Compound; Space group; Case; Method; Remark; Calculated band gap [eV]
Al7PAs6; No. 44; +1% biaxial strain in the (001) plane; HSE06@PBE; doubtful: the k-mesh, or the interpolation on it, may be too coarse; 2.0
Sn2Mo2S7Se; Pm; -; PBE+D3(BJ); -; 0.0
TiPd4AlI2; Imm2; +2.4% biaxial strain in the (001) plane; DFT (LDA); -; 0.0
MoSTe; No. 160; -2.4% biaxial strain in the (0001) plane; optB88-vdW; -; 0.6